Calculated properties

- Ruddlesden–Popper Sr3Zr2O7 in Cmc2_1, orthorhombic: DFT-r2SCAN D_calc 5.21 g/cm³, decomposition energy (negative if stable) 7 meV atom⁻¹, cohesive energy per atom 6.54 eV per atom